gaseous InMe(OtBu)⁻, singlet, anion of: (tert-butoxo)(methyl)indium by ωB97X-D3(BJ) => centre-to-ligand In–C distance 2.263 Å, d(In–O) 2.145 Å, θ(C–In–O) 89 deg
interstitial carbon close to the interface of SiO$_2$ with the (11$\bar{2}$0) face of 4H-SiC, 6.4 Å into the 4H-SiC from interface 1, bonded to 1 C + 2 Si at charge +2, bonded to 1 C + 3 Si at charge -2 by HSE06 hybrid DFT (remark: one site in one model; this method missed its lab check; includes rebonding) => E$_{vert}$(0 → -1) − E$_V$ in 4H-SiC 3.28 eV, energy gained by relaxing the defect in charge state -1 from the geometry of charge state 0 0.88 eV, E$_{vert}$(-1 → 0) − E$_V$ in 4H-SiC 1.34 eV, energy gained by relaxing the defect in charge state 0 from the geometry of charge state -1 1.06 eV, ΔQ (0/-1) 6.7 amu^½ Å
isolated slab with 6 metal-atom layers built from bulk P21/c HfO$_2$ in the (001) orientation, 2×1 cell, bare, doped with 1 Al for Hf and 1 interstitial H per 53 Å² cell, dopants in the outermost cation layer by r²SCAN+rVV10 (remark: not checked against measurements) => solution energy (corundum and H$_2$O consumed, monoclinic HfO$_2$ formed) -1.438 eV per Al, change in E$_{vac}$(dopant side) − E$_{vac}$(far side) due to doping -0.07 eV
bare Co(0001), reaction HfCl4 → HfCl3* + Cl* at a full inhibitor layer of ethanol (bound by EtOH → C2H5O* + ½ H2; 5.4 per nm²), 1.47 nm² cell by optB88-vdW//r²SCAN+rVV10 (remark: not checked against measurements; the inhibitors move aside, over an unknown barrier; the top may be a constrained point on the way into the layer) => transition-state level, with the zero of energy at the separated reactants 0.02 eV, change in transition-state energy on inhibition, inhibited minus uninhibited, most favourable site on each surface 1.78 eV
Cu at the grain boundary of a Σ5 (001) twist bicrystal of fcc Rh, occupying Rh lattice sites, 1.38 solutes per nm² by r²SCAN + Landauer transport (remark: this method missed its lab check on pure metals' clean boundaries; may not be converged) => solute contribution to the specific grain boundary resistance 0.022 fΩ m², areal resistance 0.421 fΩ m², mean electron reflectance 50.0 %, G/A (Landauer) 1.190 ×10¹⁵ S/m²
diplatinum silicide(301) surface (space group I4/mmm), outer planes as cut: Si/Pt/Pt/Si at depths of 0.0/0.3/1.0/1.3 Å, axes: 4.0 × 4.0 × 6.0 Å by rev-vdW-DF2 (remark: not checked against measurements) => workfunction 5.18 eV [measured: Pt2Si (I4/mmm): work function = 5.6 eV (approximate mid-value of reported values)]
gallium nitride, pair made of substitutional aluminum on the gallium site and a nitrogen self-interstitial, q = -1 by r2SCAN meta-GGA (remark: such values missed their lab check) => ΔE$_B$(N 1s) w.r.t. perfect bulk (initial-state approx., 1 atom, 0.9 Å from defect center) -1.51 eV, ΔE$_B$(N 1s) w.r.t. perfect bulk (initial-state approx., 1 atom, 1.5 Å from defect center) -0.69 eV, ΔE$_B$(N 1s) w.r.t. perfect bulk (initial-state approx., 1 atom, 2.1 Å from defect center) -1.11 eV, ΔE$_B$(N 1s) w.r.t. perfect bulk (initial-state approx., 1 atom, 2.3 Å from defect center) -0.63 eV, ΔE$_B$(N 1s) w.r.t. perfect bulk (initial-state approx., 1 atom, 2.7 Å from defect center) -0.74 eV, initial-state N 1s core-level binding-energy shift relative to the perfect crystal (single atom 3.2 Å from the defect center, lower value of the 2 inequivalent sites at that distance) -0.92 eV
gas-phase reaction AsBr2 → AsBr + Br by a collision-limit estimate on PBE0-D3(BJ) (remark: not checked against measurements) => upper-limit estimate of log10(k$_∞$ / s⁻¹) at T = 200 °C -12.9, upper-limit estimate of log10(k$_∞$ / s⁻¹) at T = 300 °C -7.9, upper-limit estimate of log10(k$_∞$ / s⁻¹) at T = 400 °C -4.5
the reaction CH3OH* + O* → CH3O* + OH* on W(110) by rev-vdW-DF2 (remark: this method missed its lab check; a lower minimum lies just before the saddle) => activation barrier with respect to the separately adsorbed reactants 0.31 eV
dimerized Si(100)-(2×1) surface saturated with one H atom per dimer atom, reaction Ru(cymene)(chd) → Ru(cymene)* + chd (Ru(cymene)(chd) = (1,3-cyclohexadiene)(p-cymene)ruthenium), cell footprint 1.18 nm², gas pressure set to 10 Pa by transition-state theory on HSE06-D3(BJ)//r²SCAN+rVV10 (remark: r2SCAN+rVV10 missed its lab check on sticking probabilities; a lower path may exist; crowded by its periodic images) => Arrhenius activation energy of the reaction from the adsorbed state at 250 °C 1.60 eV, log10 of the forward rate constant from the adsorbed state (s⁻¹) at 250 °C -2.4, base-10 logarithm of the reactive sticking coefficient, 250 °C -12.8
amorphous InGaZnO4 (cooled at 3 K/ps), Ga atom (bonded to 5 O; 2.23 Å from the defect) at an O vacancy holding one H (charge -1; as H on metal; the missing O was bonded to 1 In, 1 Ga and 2 Zn; nearest metals Zn at 1.6 Å, Zn at 1.9 Å, Ga at 2.2 Å, In at 2.6 Å and Ga at 3.0 Å) by r2SCAN meta-GGA (remark: such values missed their lab check; a learned potential made the glass; metals trap two of the electrons, and in HSE06 such forms are almost never as stable as charge +1) => C_Q(⁷¹Ga) 21.3 MHz, EFG asymmetry parameter η 0.08
Si-terminated TaSi$_2$(10$\bar{1}$2) with an adlayer of F atoms, surface cell area 1.53 nm² by RPBE//rev-vdW-DF2 (remark: not checked against measurements; the surface itself rearranges; may be far too high, as forms that rebuild the surface were set aside) => mean reaction energy per adsorbate for forming the adlayer from F$_2$(g), at 15.7 nm⁻² -3.50 eV, mean reaction energy per adsorbate for forming the adlayer from F$_2$(g), at 19.6 nm⁻² -3.43 eV
In-Ga-Zn oxide (amorphous, 1:1:4 metal atomic ratio), Zn atom (bonded to 4 O at 1.96 to 2.03 Å), defect-free quenched configuration #3 by LAK on r²SCAN geometries (remark: such values missed their lab check; a learned potential made the glass) => ⁶⁷Zn C_Q 18.2 MHz
C16 Zr$_2$Ni, structure optimized with r2SCAN by DFT (PBEsol) => (ρ₀λ)_a, constant mean free path 12.8 ×10⁻¹⁶ Ω m², c-axis ρ₀λ figure of merit in the constant-mean-free-path approximation 15.2 ×10⁻¹⁶ Ω m², constant-mean-free-path ρλ (harmonic mean over the three principal axes) 13.5 ×10⁻¹⁶ Ω m²
AuCu3-type LuGa$_3$, structure optimized with r2SCAN by r2SCAN meta-GGA => ρ₀ × λ, isotropic constant electron mean free path 9.11 ×10⁻¹⁶ Ω m²
rutile TiO2 (space group P42/mnm), Y on Ti's site, charge -1, atom: Ti with 6 O at 1.89 to 2.00 Å, 3.0 Å from the defect by r2SCAN meta-GGA => QTAIM atomic charge of Ti in the ground state 2.32 e, shift in the QTAIM atomic charge of Ti from its value in the defect-free crystal -0.02 e